[CHGNet 0.3.0 (machine-learned potential)] Ti3Co2PtSi3 (space group Cm), +1% uniaxial strain along [001]: atomic volume = 15 Å3/atom
[GGA-PBEsol] MnAl6Ge2 (space group P-62m), on the lattice of MnAl6Si2: calculated Eg = 0.0 eV
[LDA] Ba2MnAl2O6 (space group R-3m): largest atomic spin magnetic moment = 4.173 μB
[MACE-MPA-0 (machine-learned potential)] MoSi (space group P2_13): atomic volume = 15 Å3/atom
[r2SCAN+D4] C18H10Cl2O2S2 (space group P-1) (remark: doubtful): hole effective mass mh* harmonically averaged over directions = 6.036 m₀
[PBE+U] Tl14Mn2O9 (space group P3): cell parameter a = 9.287 Å, unit-cell edge length c = 8.693 Å
[r²SCAN] SnSiC4As8 (space group P-43m): calculated density = 1.220 g/cm3, mean nearest-neighbour distance = 1.877 Å, cell parameter a = 10.26 Å, average distance from the As site to the atoms in its nearest-neighbour shell = 1.744 Å
[LDA] WGe2 (space group P6_222): ΔEf = 0.0 eV atom⁻¹